Relaxed structures from a DFT study of interstitial Cl near the interface of amorphous HfO2 on amorphous InGaZn4O7

They can include metastable forms and reference structures, such as a clean host or a free molecule. Learned potentials proposed many of the starting structures, and made any amorphous part.

A periodic cell (ClGa11Hf40In11O157Zn44, charge -1), relaxed in r2SCAN:
264
Lattice="11 0 0 0 11 0 0 0 26.5684" pbc="T T T"
O 4.696 8.663 0.203
O 3.075 6.476 0.428
O 0.261 7.382 0.65
In 1.456 2.742 0.821
Zn 10.991 0.021 0.996
Zn 7.59 6.735 0.977
O 1.766 10.118 1.025
O 9.698 9.61 1.081
Zn 2.148 8.226 1.235
O 6.08 5.505 1.319
Zn 6.037 1.866 1.394
O 1.369 4.697 1.425
In 7.851 10.507 1.548
O 5.603 10.824 1.453
Zn 3.347 0.22 1.573
O 7.94 1.575 1.874
O 10.912 1.743 1.993
Zn 4.33 6.171 1.966
O 2.696 1.88 2.31
Zn 10.297 8.082 2.331
Zn 4.692 9.121 2.267
O 8.784 6.972 2.442
O 8.871 4.184 2.639
Ga 9.291 2.446 2.683
Zn 6.885 4.421 2.742
O 5.574 3.043 2.827
O 3.344 7.759 2.776
Zn 1.57 5.255 3.204
Cl 6.297 7.9 3.247
Zn 0.99 1.8 3.671
In 3.744 3.142 3.73
O 3.59 5.352 3.657
O 4.095 10.504 3.69
O 7.69 10.488 3.706
O 0.269 6.571 3.783
O 10.337 9.221 3.994
In 9.085 5.75 4.079
Zn 5.874 0.223 4.256
O 1.696 3.526 4.32
O 9.875 1.89 4.428
Zn 9.599 10.994 4.469
O 7.129 4.817 4.671
Ga 3.438 6.981 4.707
Zn 8.117 8.889 4.788
Ga 0.444 8.039 4.887
O 1.528 0.47 5.03
Ga 2.904 10.181 5.05
O 4.911 1.928 5.099
O 2.224 8.465 5.066
Zn 6.267 3.275 5.409
O 8.225 7.202 5.641
Zn 0.977 4.641 5.817
O 9.995 4.958 5.824
O 4.885 7.302 5.832
Zn 9.493 3.066 6.035
Zn 6.443 6.098 6.014
O 2.329 6.007 6.232
O 8.928 10.331 6.198
O 6.152 10.746 6.226
Ga 1.187 1.37 6.608
O 7.75 2.38 6.709
O 0.021 7.841 6.656
Zn 5.398 8.95 6.723
Zn 4.617 1.028 6.788
O 5.333 4.456 6.845
O 3.637 10.024 6.79
O 0.391 2.993 6.853
Ga 7.699 0.479 6.964
In 9.402 6.531 7.32
Zn 3.707 5.264 7.449
Zn 10.268 9.548 7.411
O 2.779 1.316 7.535
Zn 1.839 7.48 7.61
O 0.139 0.292 7.686
O 7.612 5.477 7.966
O 6.359 8.312 8.337
O 5.269 1.919 8.45
In 6.578 3.585 8.358
Ga 2.688 10.516 8.444
Zn 0.632 3.857 8.652
O 10.695 5.558 8.703
O 1.512 9.088 8.713
O 7.704 0.239 8.772
O 3.448 6.879 8.809
O 9.418 8.363 8.78
O 2.588 4.152 8.859
Zn 3.351 2.374 9.177
Ga 0.254 0.902 9.433
Zn 4.629 8.323 9.413
In 6.733 6.406 9.601
O 4.197 10.213 9.597
Zn 5.734 0.523 9.673
O 10.688 2.577 9.778
In 7.726 9.304 9.807
O 2.028 0.692 9.899
O 5.318 4.857 9.99
In 0.013 8.925 10.299
Zn 8.249 1.326 10.446
O 7.369 3.1 10.383
In 3.264 5.486 10.423
Ga 10.289 5.891 10.445
O 10.126 10.838 10.375
O 6.032 7.939 10.836
O 8.438 6.092 10.871
O 4.099 2.064 10.994
O 0.591 7.069 11.01
O 6.906 10.937 11.116
Zn 5.579 3.343 11.336
O 8.949 8.826 11.512
In 3.32 10.911 11.523
Zn 8.414 4.24 11.637
Zn 10.769 2.597 11.737
O 10.416 4.524 11.702
O 1.574 9.697 11.905
O 2.276 4.536 12.04
O 3.714 6.821 12.095
Zn 2.064 7.874 12.221
Zn 9.424 10.585 12.246
O 9.089 1.563 12.294
Zn 2.752 2.608 12.345
Zn 8.315 7.351 12.568
Ga 5.176 7.878 12.565
O 4.711 9.66 12.581
O 1.028 1.74 12.889
Zn 6.373 10.721 12.963
O 5.155 3.962 13.146
Zn 0.559 5.384 13.076
O 3.736 0.86 13.424
O 6.556 6.979 13.421
O 8.171 4.058 13.556
Zn 3.487 5.061 13.558
Zn 1.048 10.761 13.669
O 6.555 1.563 13.788
O 1.378 7.037 13.808
Ga 8.285 2.229 13.89
O 9.547 6.609 13.903
O 10.2 9.906 13.883
Zn 6.474 5.038 14.001
O 2.942 3.123 14.34
O 7.176 9.553 14.305
Zn 10.749 8.06 14.381
O 10.903 4.189 14.587
Zn 4.072 10.182 14.598
Hf 4.807 2.176 14.652
O 4.524 8.148 14.753
O 2.189 9.602 14.849
Hf 1.101 2.593 14.904
O 9.347 1.487 15.201
Hf 9.275 5.18 15.348
O 3.146 5.673 15.368
Hf 8.759 10.292 15.395
O 1.024 0.748 15.517
Hf 2.592 7.618 15.481
O 7.272 5.864 15.618
Hf 6.504 7.818 15.564
O 4.758 0.63 16.008
O 5.123 3.694 16.016
O 8.151 3.694 16.223
O 0.659 7.883 16.201
O 8.47 8.324 16.157
O 7.524 0.439 16.539
O 10.282 9.949 16.629
O 1.777 3.229 16.687
Hf 1.341 10.228 16.852
Hf 3.388 4.498 17.036
O 5.879 9.083 17.043
O 9.818 5.991 17.11
O 5.428 6.582 17.053
O 2.921 8.772 17.19
Hf 8.698 2.034 17.302
Hf 6.63 4.745 17.412
Hf 10.103 8.012 17.509
Hf 5.844 0.042 17.656
O 1.961 0.673 18.042
O 10.226 3.459 17.984
O 2.926 6.172 18.111
O 10.189 0.988 18.286
Hf 4.44 7.893 18.25
O 7.313 2.976 18.444
O 4.917 4.295 18.447
Hf 0.925 2.287 18.475
O 0.373 9.398 18.687
O 7.742 5.873 18.797
O 7.593 0.431 19.007
O 2.441 3.711 18.955
O 8.772 8.696 18.965
O 4.71 9.864 18.976
O 5.073 1.442 19.128
Hf 9.676 5.093 19.158
O 0.26 6.854 19.267
Hf 9.407 10.66 19.635
O 5.672 7.408 19.846
Hf 1.899 5.624 19.912
Hf 4.221 3.155 19.979
O 2.906 7.583 20.327
Hf 7.694 7.578 20.267
Hf 7.323 2.078 20.433
O 0.239 4.457 20.364
Hf 1.089 8.724 20.379
O 0.763 1.893 20.485
O 8.793 3.713 20.461
Hf 4.392 10.986 20.559
O 2.436 10.231 20.766
O 9.129 1.244 20.899
O 5.897 3.505 21.039
O 3.373 4.721 21.02
O 9.127 6.391 20.952
O 10.906 10.325 21.105
O 3.38 1.652 21.212
O 8.371 9.462 21.332
O 6.248 0.513 21.376
Hf 10.294 2.911 21.525
Hf 4.657 7.454 21.676
O 4.847 9.495 21.835
Hf 1.634 0.72 21.943
O 10.955 8.016 22.141
O 1.594 6.108 22.153
O 6.714 7.792 22.203
Hf 6.737 9.937 22.546
O 5.016 5.733 22.625
O 7.603 2.535 22.655
Hf 9.797 6.221 22.83
O 1.55 3.234 22.868
O 10.849 1.217 23.002
Hf 6.372 4.175 22.972
Hf 2.921 4.665 22.981
Hf 10.04 9.893 22.965
O 10.166 4.258 23.135
O 1.323 9.814 23.231
O 7.843 5.653 23.277
O 3.577 7.841 23.379
Hf 1.555 7.694 23.509
O 8.315 10.861 23.546
O 4.513 3.424 23.609
O 8.982 8.1 23.834
O 2.481 0.921 23.886
O 5.651 0.731 24.297
O 6.002 8.969 24.378
Hf 7.725 1.582 24.503
Hf 0.456 2.602 24.516
Hf 7.185 7.235 24.477
O 2.514 5.879 24.618
O 0.042 6.801 24.635
Hf 4.012 1.968 24.909
O 7.021 3.596 24.933
O 10.648 9.739 25.027
O 9.44 2.351 25.07
Zn 9.023 4.323 25.248
Hf 1.758 10.484 25.213
O 5.633 6.174 25.26
Hf 4.009 7.368 25.395
O 2.185 8.486 25.408
O 2.366 3.088 25.514
O 0.045 4.2 25.786
O 8.613 6.175 25.783
Hf 9.758 8.166 25.91
Hf 5.631 10.325 25.872
O 3.678 0.151 26.035
O 0.738 1.098 26.02
O 7.384 0.281 26.149
Zn 5.829 4.407 26.273
Hf 1.191 5.782 26.257
O 7.712 8.376 26.325
O 4.997 2.647 26.53

A periodic cell (ClGa11Hf40In11O157Zn44, charge +1), relaxed in r2SCAN:
264
Lattice="11 0 0 0 11 0 0 0 26.5684" pbc="T T T"
O 4.589 8.603 0.141
O 7.472 8.789 0.121
Zn 6.905 6.931 0.418
O 2.922 6.573 0.554
O 10.794 7.259 0.599
In 1.512 2.731 0.753
Zn 0.097 10.982 1.018
O 9.733 9.664 1.102
O 1.878 10.065 1.101
Zn 3.435 0.299 1.337
Zn 6.108 1.831 1.287
O 6.043 5.419 1.258
Zn 2.782 8.413 1.269
O 1.303 4.661 1.404
O 5.505 10.795 1.491
In 7.864 10.494 1.559
Zn 4.312 6.016 1.902
O 7.947 1.542 2.045
O 10.975 1.74 1.988
O 2.75 1.855 2.255
Zn 10.229 8.113 2.281
O 8.412 7.084 2.624
Zn 4.945 9.372 2.633
Ga 9.37 2.453 2.685
O 5.568 3.076 2.658
O 8.946 4.213 2.651
Zn 6.954 4.381 2.676
O 4.059 7.754 2.842
Cl 6.833 7.562 3.059
Zn 1.471 5.182 3.2
Zn 1.086 1.726 3.637
O 3.484 5.359 3.58
In 3.799 3.149 3.656
O 0.107 6.558 3.664
O 7.619 10.389 3.77
O 10.238 9.175 4.001
O 4.273 10.482 4.067
In 9.132 5.654 4.198
O 1.751 3.473 4.317
Zn 5.994 0.345 4.415
O 9.929 1.885 4.444
Zn 9.587 0.008 4.462
O 7.155 4.873 4.625
O 2.22 8.387 4.607
Ga 3.571 6.961 4.661
Ga 0.435 8.002 4.815
O 1.546 0.381 5.024
Zn 8.224 8.921 4.971
O 5.045 2.057 5.07
Ga 2.88 10.047 5.141
Zn 6.394 3.361 5.466
O 8.341 7.175 5.675
O 5.078 7.382 5.661
Zn 1.138 4.621 5.859
O 10.13 4.932 5.9
Zn 9.632 3.022 6.098
Zn 6.541 6.127 6.104
O 2.459 6.065 6.187
O 8.94 10.371 6.237
O 6.085 10.832 6.405
Ga 1.273 1.325 6.59
O 0.155 7.893 6.617
O 7.825 2.415 6.737
Zn 4.723 1.27 6.795
Zn 5.363 8.974 6.752
O 0.55 2.976 6.874
O 5.398 4.511 6.87
O 3.357 9.505 6.892
Ga 7.721 0.521 7.026
O 2.91 1.141 7.449
In 9.52 6.563 7.374
Zn 10.357 9.567 7.43
Zn 3.75 5.28 7.487
Zn 2.037 7.671 7.557
O 0.162 0.334 7.676
O 7.667 5.53 7.96
O 6.382 8.332 8.33
In 6.628 3.654 8.417
O 5.297 2.013 8.51
Ga 2.703 10.47 8.479
Zn 0.688 3.861 8.686
O 10.738 5.542 8.741
O 7.737 0.287 8.817
O 3.503 6.906 8.811
O 9.441 8.383 8.754
O 1.452 9.125 8.803
O 2.65 4.149 8.856
Zn 3.355 2.355 9.202
Ga 0.272 0.926 9.43
Zn 4.671 8.353 9.445
In 6.778 6.459 9.606
O 4.223 10.241 9.608
Zn 5.745 0.575 9.709
O 10.716 2.602 9.796
In 7.742 9.346 9.806
O 2.068 0.773 9.856
O 5.367 4.905 10.005
In 10.985 8.943 10.345
O 7.394 3.134 10.411
In 3.304 5.513 10.435
O 10.142 10.879 10.381
Zn 8.281 1.363 10.464
Ga 10.329 5.898 10.472
O 6.085 7.998 10.847
O 8.473 6.118 10.868
O 4.122 2.083 11.023
O 0.6 7.092 11.04
O 6.927 10.974 11.134
Zn 5.594 3.371 11.352
O 8.974 8.862 11.501
In 3.327 10.964 11.535
Zn 8.446 4.27 11.642
O 10.444 4.537 11.729
Zn 10.801 2.614 11.76
O 1.585 9.766 11.915
O 2.313 4.571 12.056
O 3.736 6.887 12.065
Zn 2.091 7.935 12.175
Zn 9.433 10.628 12.249
O 9.109 1.6 12.301
Zn 2.769 2.644 12.385
Zn 8.322 7.381 12.541
Ga 5.188 7.939 12.565
O 4.718 9.724 12.585
O 1.038 1.794 12.961
Zn 6.383 10.768 12.973
Zn 0.583 5.422 13.081
O 5.149 3.999 13.155
O 3.727 0.928 13.443
O 6.567 7.016 13.402
O 8.186 4.092 13.556
Zn 3.489 5.091 13.606
Zn 1.044 10.845 13.691
O 6.555 1.607 13.795
O 1.395 7.095 13.763
Ga 8.286 2.261 13.876
O 9.563 6.64 13.862
O 10.211 9.954 13.883
Zn 6.484 5.079 13.955
Zn 10.748 8.101 14.331
O 7.168 9.57 14.298
O 2.954 3.187 14.386
O 10.937 4.241 14.628
Zn 4.079 10.242 14.596
Hf 4.811 2.217 14.673
O 4.528 8.188 14.714
O 2.185 9.7 14.86
Hf 1.138 2.662 14.98
O 9.334 1.508 15.189
Hf 9.273 5.228 15.312
O 3.102 5.732 15.418
Hf 2.584 7.692 15.399
Hf 8.756 10.291 15.391
Hf 6.516 7.827 15.526
O 0.998 0.827 15.61
O 7.255 5.873 15.595
O 4.763 0.663 16.009
O 5.099 3.75 16.028
O 0.65 7.903 16.147
O 8.482 8.312 16.106
O 8.183 3.731 16.209
O 7.537 0.437 16.546
O 10.268 9.959 16.641
O 1.835 3.267 16.805
Hf 1.319 10.242 16.867
O 5.364 6.546 16.994
O 5.887 9.074 17.031
Hf 3.367 4.611 17.103
O 9.788 5.986 17.096
Hf 8.732 2.046 17.215
O 2.897 8.753 17.162
Hf 6.579 4.692 17.343
Hf 10.121 7.983 17.474
Hf 5.832 0.045 17.663
O 1.938 0.641 18.122
O 10.245 3.475 18.051
Hf 4.452 7.902 18.168
O 10.141 0.989 18.297
O 7.236 2.854 18.315
O 2.948 6.204 18.306
Hf 0.89 2.255 18.52
O 4.864 4.255 18.481
O 7.663 5.829 18.72
O 0.372 9.318 18.672
O 8.742 8.662 18.886
O 7.468 0.268 19.013
O 4.669 9.872 18.957
Hf 9.568 5.094 19.142
O 5.067 1.476 19.196
O 2.282 3.78 19.201
O 0.218 6.723 19.236
Hf 9.331 10.585 19.594
O 5.554 7.344 19.808
Hf 4.144 3.211 20.062
Hf 1.812 5.652 20.053
Hf 7.619 7.598 20.166
Hf 7.186 1.982 20.284
O 8.629 3.636 20.374
Hf 1.051 8.799 20.433
O 0.579 1.966 20.523
O 2.695 7.53 20.617
Hf 4.33 10.97 20.558
O 8.957 1.131 20.839
O 10.915 4.637 20.75
O 9.003 6.408 20.833
O 2.376 10.286 20.751
O 5.875 3.433 21.05
O 10.832 10.341 21.091
O 3.302 1.673 21.171
O 3.479 4.902 21.243
O 8.335 9.496 21.28
O 6.146 0.514 21.416
Hf 9.975 2.746 21.572
Hf 4.633 7.369 21.666
O 4.776 9.404 21.8
Hf 1.546 0.774 21.925
O 6.727 7.862 22.043
O 10.901 7.925 22.063
O 1.358 5.886 22.342
Hf 10.171 5.869 22.396
O 7.812 2.521 22.641
Hf 6.689 9.957 22.564
O 5.569 5.889 22.777
O 1.593 3.043 22.865
Hf 6.492 4.065 22.889
O 10.776 1.131 23.042
Hf 9.944 9.851 22.955
O 8.15 5.468 23.147
Hf 2.797 4.514 23.153
O 1.258 9.719 23.16
O 10.207 3.967 23.252
O 3.5 7.513 23.348
Hf 1.444 7.649 23.516
O 8.275 10.892 23.549
O 4.557 3.438 23.575
O 2.539 0.757 23.784
O 8.716 8.308 23.865
Hf 7.092 7.004 23.963
O 5.685 0.591 24.219
O 5.956 8.84 24.317
Hf 0.346 2.571 24.528
O 10.901 6.761 24.541
Hf 7.753 1.565 24.566
Hf 4.046 1.836 24.777
O 2.434 5.76 24.775
O 7.07 3.617 24.891
O 10.614 9.698 24.996
Zn 9.009 4.478 25.059
Hf 1.723 10.419 25.121
O 9.431 2.245 25.214
O 2.128 8.431 25.339
O 2.357 2.989 25.382
O 5.65 6.221 25.356
Hf 3.921 7.254 25.371
O 8.344 6.407 25.675
O 10.966 4.223 25.775
Hf 9.488 8.227 25.85
Hf 5.697 10.159 25.849
O 3.712 0.052 25.925
O 0.791 1.031 26.021
Zn 5.782 4.314 26.197
O 7.251 0.455 26.256
Hf 0.995 5.858 26.326
O 4.989 2.55 26.414

A periodic cell (ClGa11Hf40In11O157Zn44, charge -1), relaxed in r2SCAN:
264
Lattice="11 0 0 0 11 0 0 0 26.5684" pbc="T T T"
O 7.54 8.765 0.148
O 4.645 8.623 0.263
O 2.993 6.515 0.476
O 0.169 7.424 0.577
In 1.556 2.733 0.765
Zn 0.06 0.045 0.979
Zn 7.41 6.911 1.002
O 1.831 10.109 0.97
O 9.78 9.663 1.083
Zn 6.097 1.813 1.322
O 6.039 5.516 1.322
Zn 2.152 8.238 1.262
O 1.345 4.671 1.39
Zn 3.44 0.223 1.461
O 5.529 10.815 1.475
In 7.86 10.421 1.567
O 7.958 1.494 1.954
O 10.968 1.773 1.956
Zn 4.301 6.172 1.981
O 2.746 1.848 2.26
Zn 10.272 8.091 2.293
Zn 4.67 9.119 2.337
O 8.742 6.996 2.425
Ga 9.328 2.428 2.644
O 8.872 4.16 2.607
O 5.571 3.022 2.72
Zn 6.888 4.395 2.694
O 3.308 7.75 2.833
Zn 1.577 5.219 3.178
Cl 6.235 7.834 3.318
Zn 1.024 1.77 3.634
In 3.78 3.119 3.69
O 3.587 5.329 3.659
O 0.277 6.556 3.744
O 7.681 10.424 3.724
O 4.133 10.457 3.777
In 9.085 5.736 4.028
O 10.319 9.195 3.992
Zn 5.897 0.203 4.261
O 1.723 3.492 4.295
O 9.907 1.87 4.402
Zn 9.577 10.983 4.449
O 7.125 4.807 4.631
Ga 3.423 6.966 4.716
Zn 8.144 8.843 4.774
Ga 0.437 8.014 4.866
O 1.546 0.46 5.022
O 4.953 1.94 5.077
O 2.206 8.449 5.131
Ga 2.907 10.158 5.086
Zn 6.298 3.277 5.41
O 8.216 7.169 5.641
Zn 0.992 4.617 5.784
O 10.005 4.943 5.78
O 4.854 7.28 5.876
Zn 9.514 3.05 5.995
Zn 6.432 6.098 5.957
O 2.327 5.986 6.227
O 8.939 10.33 6.197
O 6.152 10.755 6.252
Ga 1.202 1.371 6.589
O 0.009 7.824 6.641
O 7.772 2.378 6.703
Zn 5.405 8.949 6.712
Zn 4.63 1.047 6.772
O 0.404 2.992 6.846
O 5.361 4.468 6.847
O 3.644 10.012 6.822
Ga 7.714 0.477 6.957
In 9.414 6.5 7.294
Zn 3.733 5.288 7.441
Zn 10.28 9.542 7.391
O 2.797 1.326 7.52
Zn 1.852 7.499 7.57
O 0.157 0.293 7.676
O 7.654 5.453 7.994
O 6.374 8.314 8.331
In 6.603 3.586 8.351
Ga 2.699 10.524 8.445
O 5.279 1.934 8.453
Zn 0.656 3.866 8.638
O 10.709 5.558 8.693
O 1.521 9.091 8.704
O 7.715 0.249 8.77
O 3.458 6.891 8.807
O 9.43 8.373 8.779
O 2.606 4.167 8.865
Zn 3.363 2.386 9.166
Ga 0.265 0.919 9.414
Zn 4.638 8.337 9.394
In 6.742 6.422 9.58
O 4.209 10.226 9.608
Zn 5.755 0.52 9.65
O 10.718 2.594 9.786
In 7.742 9.315 9.797
O 2.038 0.708 9.888
O 5.332 4.879 10.005
In 0.016 8.943 10.272
Zn 8.266 1.332 10.437
O 7.374 3.102 10.387
In 3.28 5.501 10.424
Ga 10.302 5.906 10.428
O 10.139 10.861 10.37
O 6.051 7.965 10.825
O 8.45 6.109 10.861
O 4.084 2.095 11.003
O 0.596 7.089 10.999
O 6.92 10.954 11.114
Zn 5.578 3.354 11.33
O 8.967 8.854 11.509
In 3.331 10.949 11.518
Zn 8.432 4.249 11.604
Zn 10.795 2.611 11.743
O 10.431 4.541 11.695
O 1.584 9.738 11.908
O 2.292 4.57 12.066
O 3.726 6.856 12.093
Zn 2.076 7.909 12.171
Zn 9.452 10.604 12.241
O 9.107 1.579 12.285
Zn 2.752 2.638 12.37
Zn 8.321 7.366 12.527
Ga 5.188 7.921 12.537
O 4.722 9.706 12.588
O 1.026 1.788 12.959
Zn 6.394 10.752 12.959
Zn 0.578 5.406 13.055
O 5.153 3.988 13.151
O 3.736 0.917 13.433
O 6.565 7.019 13.401
O 8.188 4.079 13.532
Zn 3.489 5.09 13.601
Zn 1.054 10.834 13.684
O 6.56 1.593 13.792
O 1.392 7.079 13.769
Ga 8.293 2.247 13.861
Zn 6.49 5.075 13.941
O 9.563 6.637 13.857
O 10.221 9.947 13.894
Zn 10.754 8.09 14.338
O 7.176 9.576 14.312
O 2.953 3.174 14.373
O 10.939 4.23 14.613
Zn 4.092 10.237 14.591
Hf 4.815 2.217 14.666
O 4.538 8.187 14.737
O 2.196 9.692 14.856
Hf 1.143 2.654 14.98
O 9.343 1.506 15.184
Hf 9.276 5.221 15.299
O 3.112 5.724 15.428
Hf 2.6 7.687 15.405
Hf 8.771 10.283 15.405
Hf 6.524 7.83 15.533
O 1.009 0.817 15.605
O 7.258 5.868 15.583
O 4.777 0.664 16.008
O 5.094 3.74 16.032
O 8.493 8.311 16.119
O 8.191 3.725 16.202
O 0.667 7.912 16.155
O 7.557 0.436 16.557
O 10.282 9.954 16.668
O 1.846 3.265 16.801
Hf 1.335 10.232 16.871
O 5.39 6.557 17.01
O 5.903 9.082 17.041
Hf 3.378 4.61 17.121
O 9.803 5.985 17.067
Hf 8.749 2.05 17.22
O 2.925 8.753 17.16
Hf 6.603 4.699 17.352
Hf 10.145 7.968 17.497
Hf 5.848 0.055 17.672
O 10.262 3.476 18.045
O 1.947 0.645 18.116
Hf 4.478 7.91 18.191
O 10.155 0.992 18.308
O 7.256 2.85 18.318
O 2.977 6.216 18.319
Hf 0.905 2.259 18.532
O 4.889 4.264 18.485
O 7.693 5.804 18.707
O 0.428 9.293 18.686
O 8.783 8.657 18.915
O 7.48 0.269 19.027
O 4.675 9.891 18.963
Hf 9.586 5.099 19.146
O 5.093 1.49 19.204
O 2.307 3.794 19.192
O 0.206 6.684 19.199
Hf 9.34 10.594 19.616
O 5.615 7.395 19.831
Hf 4.178 3.234 20.08
Hf 1.817 5.661 20.073
Hf 7.209 1.998 20.307
Hf 7.658 7.655 20.259
O 8.657 3.638 20.372
O 0.61 1.973 20.529
Hf 1.091 8.848 20.473
O 2.712 7.549 20.626
Hf 4.367 10.992 20.573
O 8.978 1.143 20.846
O 10.939 4.642 20.754
O 2.405 10.329 20.766
O 9.012 6.401 20.868
O 5.904 3.448 21.068
O 10.838 10.354 21.11
O 3.341 1.698 21.183
O 3.501 4.911 21.236
O 8.324 9.499 21.282
O 6.176 0.531 21.436
Hf 10.002 2.761 21.58
Hf 4.679 7.378 21.699
O 4.808 9.429 21.812
Hf 1.588 0.809 21.967
O 6.757 7.891 22.14
O 10.931 7.944 22.082
O 1.391 5.898 22.323
Hf 10.203 5.888 22.436
O 7.846 2.552 22.64
Hf 6.688 9.984 22.628
O 5.62 5.883 22.723
O 1.626 3.052 22.861
Hf 6.527 4.093 22.931
O 10.809 1.151 23.045
Hf 9.991 9.871 23.008
O 10.238 3.982 23.244
Hf 2.844 4.519 23.157
O 8.197 5.523 23.244
O 1.304 9.741 23.165
O 3.563 7.53 23.36
Hf 1.515 7.66 23.524
O 8.316 10.931 23.522
O 4.596 3.443 23.575
O 2.585 0.788 23.81
O 8.743 8.364 23.963
Hf 7.125 7.034 24.113
O 5.707 0.592 24.218
O 5.928 8.838 24.381
Hf 0.372 2.597 24.536
O 10.947 6.77 24.532
Hf 7.78 1.578 24.591
O 2.456 5.797 24.714
Hf 4.095 1.869 24.827
O 7.119 3.634 24.922
O 10.671 9.736 25.013
Zn 9.023 4.523 25.114
O 9.47 2.233 25.21
Hf 1.786 10.45 25.171
O 5.636 6.167 25.299
O 2.205 8.461 25.328
O 2.397 3.053 25.38
Hf 4.011 7.314 25.445
O 10.964 4.233 25.77
O 8.424 6.428 25.793
Hf 9.562 8.264 25.911
Hf 5.717 10.184 25.911
O 3.748 0.098 25.966
O 0.824 1.092 26
O 7.318 0.406 26.209
Zn 5.843 4.409 26.261
Hf 1.085 5.823 26.275
O 5.064 2.612 26.42
